Ca2PtAl4Ge2 (space group I4/mmm) | r2SCAN | electric field gradient Vzz at Pt 9.65 ×10²¹ V/m² | (Vxx − Vyy)/Vzz at the Pt site 0.00
PtCuAg2 (space group Pmm2) | r2SCAN | electric field gradient Vzz at Pt -8.94 ×10²¹ V/m² | (Vxx − Vyy)/Vzz at the Pt site 0.30
Fe64Si14B22 glass | r2SCAN (remark: a learned potential made the glass) | elastic modulus (E) 173.019 GPa
Ag2BeSiS4 (space group I-4), Mn substitutional on Be, optimal growth conditions for forming the defect | r2SCAN with HSE06 band edges (remark: further charges may be stable) | midgap formation energy 0.12 eV
Mg2CoGa (space group P6_3/mmc) | r2SCAN+SOC | magnetocrystalline anisotropy K 0.13 MJ/m³ | E_MCA 0.055 meV per magnetic atom
α-magnesium pyrovanadate, Si substitutional on vanadium, 4e position (0.19, 0.02, 0.81), grown under conditions most conducive to this defect | r2SCAN with HSE06 band edges (remark: further charges may be stable) | formation energy in the 0 charge state with the Fermi level at the valence band maximum 1.76 eV | formation energy in the -1 charge state with the Fermi level at the valence band maximum 3.64 eV
Ti3AuGa2 (space group P4/mmm) | r2SCAN | electric field gradient Vzz at Au -16.9 ×10²¹ V/m² | (Vxx − Vyy)/Vzz at the Au site 0.01 | magnitude of the Au quadrupole coupling constant 223 MHz | highest zero-field quadrupole resonance frequency of the Au nuclei 112 MHz
CuAuS4 (space group P2/c), 197Au Mössbauer spectrum | r2SCAN | Au quadrupole splitting 2.89 mm/s | electric field gradient Vzz at Au 26.5 ×10²¹ V/m² | (Vxx − Vyy)/Vzz at the Au site 0.40